Task: estimate the r2SCAN meta-GGA result for P on Ge's site next to interstitial F in diamond-cubic Ge in Fd-3m (at the measured lattice, charge 0).
Answer: Q_Ge (Bader, single atom at r = 0.3 Å from the defect centre) 0.41 e, mean Bader charge per atom for 3 Ge atoms lying 2.5 Å from the defect center 0.04 e, mean Bader charge per atom for 3 Ge atoms lying 3.9 Å from the defect center 0.16 e, mean Bader charge per atom for 3 Ge atoms lying 4.1 Å from the defect center 0.14 e, Q_Ge (Bader, single atom at r = 4.6 Å from the defect centre) 0.00 e and mean Bader charge per atom for 3 Ge atoms lying 4.8 Å from the defect center 0.04 e